Simulation summary

ZrPbPtS6 (P3m1) | LDA (remark: doubtful: the gap is so narrow that the bands may be inverted) | harmonic mean of the directional hole effective masses 1.899 mₑ
CsRbLiInH6 (P3m1) | r2SCAN | computed E<sub>g</sub> 2.11 eV
tantalum pentoxide (Ta<sub>2</sub>O<sub>5</sub>) (Cmmm), +1.2% (100) biaxial strain | vdW-DF-cx | energy relative to the unstrained structure 5.834 meV per atom | mean biaxial stress (tension positive) 5.477 GPa
monoclinic gallium(III) sulfide (Cc), under 8 GPa | r2SCAN | static relative permittivity 9.6; vs measured: Ga2S3 (γ, F-43m) at ambient pressure: static permittivity 7.5 (298 K, infrared reflectivity)
PbGeSi<sub>3</sub> (R3m) | PBEsol | c<sub>33</sub> 119.0 GPa | c<sub>44</sub> 32.08 GPa | Poisson's ratio ν<sub>H</sub> in the Hill approximation 0.280 | speed of sound (longitudinal, polycrystalline) 4.610 km s⁻¹ | transverse acoustic velocity v<sub>T</sub> in polycrystalline form 2.547 km s⁻¹ | Debye temperature from elastic constants 293.1 K
Zr<sub>2</sub>ZnGa (P4/mmm), with the lattice vectors of Zr<sub>2</sub>ZnAl | optB86b-vdW | DOS within ~0.2 eV of E<sub>F</sub> 0.777 states/eV per atom | average v<sub>F</sub> 3.427 10⁵ m/s
CaAlAs (I4/mmm) | r2SCAN (remark: doubtful: the cell is unstable against strain in DFT) | c<sub>11</sub> 72.48 GPa | c<sub>12</sub> 67.57 GPa | c<sub>13</sub> 28.53 GPa | c<sub>33</sub> 99.36 GPa | c<sub>44</sub> 33.16 GPa
Ge<sub>2</sub>N<sub>2</sub>O (Cmc2<sub>1</sub>), +3% uniaxial strain parallel to [010] | r2SCAN | first-shell O bond distance (max.) 1.758 angstrom | mean transverse normal strain -0.457 %
LaTaN<sub>2</sub>O (Pmc2<sub>1</sub>) | PET-OMat-S (machine-learned potential) | lowest ω<sub>opt</sub>(Γ) (< 0 if imaginary) 76.53 cm⁻¹ | mean phonon thermal conductivity κ<sub>ph</sub> at a temperature of 300 K 4.705 W/(m K) | orientation-averaged phonon thermal conductivity at room temperature for isotopically pure material 4.707 W/(m K)
Ba4Ge3O10 (I4/mmm) | PBEsol (remark: doubtful) | harmonic mean of the directional hole effective masses 1.335 mₑ
CaP<sub>2</sub> (P2<sub>1</sub>/m) | PET-OMAD-S (machine-learned potential) | formation enthalpy -0.80 eV per atom
FePt<sub>2</sub>Ni (P4/mmm), under biaxial strain of +1% in the (001) plane, other dimensions fixed | HSE06 | lowest ω<sub>opt</sub>(Γ) (< 0 if imaginary) 99.77 cm⁻¹
HfPd<sub>2</sub>Ag (P4/mmm) | r²SCAN+D3(BJ)-ATM+SOC | computed E<sub>g</sub> 0.00 eV
Lu2CCl2 (R-3m) | r²SCAN+rVV10 | computed E<sub>g</sub> (direct) 1.320 eV
ScIr<sub>3</sub> (Pm-3m), with the lattice vectors of TiIr<sub>3</sub> | LDA | computed E<sub>g</sub> 0.00 eV
copper aluminum disulfide (CuAlS<sub>2</sub>) (P-4m2), under 9 GPa | sX-LDA | computed E<sub>g</sub> (direct) 3.008 eV; vs measured: CuAlS2 (I-42d) at ambient pressure: band gap 3.58 eV (single crystal, A exciton series limit, low temperature, exciton reflectivity)